r²SCAN+rVV10 run on CuTiSe2 (P3m1) finished: formation energy = -0.84 eV/atom
DFT-r2SCAN run on Zn3Fe2SiS8 (#4) finished: formation energy = -0.73 eV/atom